DFT results

Q: What does r2SCAN meta-GGA give for PtRhBaGe2 (I-4m2)?
A: The unscreened Drude ħω_p is 3.66 eV, the smallest principal Drude plasma energy ħω_p is 3.18 eV, the lowest plasmon energy is 11.68 eV, the plasmonic quality factor −ε_1/ε_2 at 633 nm is 0.06, the solar absorptance at zero transmittance is 49 % and the luminous transmittance T_lum for a 10 nm thin film is 33 %.

Q: What does r2SCAN meta-GGA give for NbCoRh (Ima2)?
A: The V_zz(Nb) is -3.44 ×10²¹ V/m², the EFG asymmetry parameter η at the Nb site is 0.08, the Nb quadrupolar coupling constant C_Q (absolute value) is 26.6 MHz, the Nb NQR frequency ν_NQR (highest line) is 4.44 MHz, the V_zz(Co) is -2.09 ×10²¹ V/m² and the EFG asymmetry parameter η at the Co site is 0.19.

Q: What does r2SCAN meta-GGA give for ordered MgIn0.75Al0.25 (P4/mmm)?
A: The optical absorption per unit volume of a small spherical particle in water between 400 and 700 nm is 6.0 μm²/μm³ and the optical absorption per unit volume of a small spherical particle in water between 700 and 1350 nm is 1.3 μm²/μm³.

Q: What does r2SCAN meta-GGA give for GaNb4C2Sb (P-6m2)?
A: The number of 2p electrons per carbon atom in filled states is 3.2, the band center ε_2p − E_F of occupied C states is -4.68 eV, the number of 5s electrons per antimony atom in filled states is 1.5, the band center ε_5s − E_F of occupied Sb states is -10.36 eV, the number of 5p electrons per antimony atom in filled states is 3.4 and the band center ε_5p − E_F of occupied Sb states is -4.17 eV.

Task: estimate the r2SCAN+rVV10 result for tin ditelluride (Pbca).
Answer: bulk modulus B 32 GPa

Task: estimate the r2SCAN meta-GGA result for Au2Na2P2S6 (C2).
Answer: V_zz(Na) 0.27 ×10²¹ V/m², EFG asymmetry parameter η at the Na site 0.96, Na quadrupolar coupling constant C_Q (absolute value) 0.679 MHz, Na NQR frequency ν_NQR (highest line) 0.388 MHz, V_zz(P) -1.95 ×10²¹ V/m² and EFG asymmetry parameter η at the P site 0.50

Task: estimate the r2SCAN meta-GGA result for PdRh9Cr2 (P4/mmm).
Answer: magnetic moment 0.19 μB per atom

Q: What does r2SCAN+rVV10 give for W3Se4S2 (P-6m2)?
A: The conduction-band effective mass parallel to the ab plane is 0.29 m_0.